Simulation summary

- Pb2TeSe (space group #166): r²SCAN+rVV10 density 8.20 g/cm³, energy above competing phases 8 meV/atom, cohesive energy 3.42 eV/atom